Within r²SCAN+rVV10, orthorhombic TeO$_2$ (tellurium dioxide) (Pmc2$_1$) is found to have a formation energy from the elements of -1.1 eV per atom. In the lab, TeO2 (P41212) shows a formation enthalpy of -77.75 kcal/mol (298 K). Within HSE06, orthorhombic Sn$_2$Ge$_3$C (Imm2) is found to have a bulk modulus B$_0$ of 73 GPa. Within HSE06, monoclinic FeIrRh$_3$ (Cm) (remark: not the ground state) is found to have a theoretical band-gap energy of 0.0 eV. WRu2Ni (P4/mmm) was studied in optB86b-vdW, where its DOS near E$_F$ (about ±0.4 eV) equals 0.731 states/eV per atom.